First-principles data

* trigonal Pt₂Ga₂Al (P3̄m1), point defect Cᵢ: r²SCAN binding energy of one added C atom -3.87 eV, volume that one added C atom takes up 11.5 Å³, change of the cell's net moment with one C atom added 0.00 μB
* beta1-trinickel silicide, point defect Cᵢ: r²SCAN (remark: in a cell of 16 atoms) binding energy of one added C atom -2.25 eV, volume that one added C atom takes up 9.3 Å³
* hexagonal ZnMoN₂ (P6₃mc), point defect Cᵢ: r²SCAN binding energy of one added C atom -3.68 eV, volume that one added C atom takes up 10.4 Å³, change of the cell's net moment with one C atom added 1.19 μB
* cubic SrPt₂ (Fd3̄m), point defect Cᵢ: r²SCAN binding energy of one added C atom -0.99 eV, volume that one added C atom takes up 22.1 Å³, change of the cell's net moment with one C atom added 0.00 μB
* W5N6 (P63/mcm), interstitial C: r²SCAN (remark: with one N atom pushed out of its site) binding energy of one added C atom -2.71 eV, volume that one added C atom takes up 10.0 Å³
* triclinic Sr₁₁LaFe₆Mo₆O₃₆ (P1), point defect Cᵢ: r2SCAN+U binding energy of one added C atom -2.87 eV, volume that one added C atom takes up 24.1 Å³, change of the cell's net moment with one C atom added -2 μB
* orthorhombic Mg₂InSbN₄ (Pmn2₁), point defect Cᵢ: r²SCAN (remark: with the framework broken) binding energy of one added C atom -3.31 eV
* Ti2Ge3Si (C2221), interstitial C: r²SCAN binding energy of one added C atom -2.44 eV, volume that one added C atom takes up 10.8 Å³, change of the cell's net moment with one C atom added 0.00 μB
* hexagonal ScNi₂Ge (P6₃/mmc), point defect Cᵢ: r²SCAN binding energy of one added C atom -1.44 eV, volume that one added C atom takes up 12.1 Å³, change of the cell's net moment with one C atom added 0.00 μB
* cubic Fe₂CoSn (F4̄3m), point defect Cᵢ: r²SCAN binding energy of one added C atom -1.89 eV, volume that one added C atom takes up 6.6 Å³, change of the cell's net moment with one C atom added -1.1 μB
* antifluorite magnesium germanide (Fm3̄m), point defect Cᵢ: r²SCAN (remark: may include the filling of a band) binding energy of one added C atom -3.22 eV
* tetragonal TlTb₅Te₄ (I4/m), point defect Cᵢ: r2SCAN+rVV10 (remark: 4f moments left out) binding energy of one added C atom -1.69 eV, volume that one added C atom takes up 13.7 Å³, change of the cell's net moment with one C atom added 0.00 μB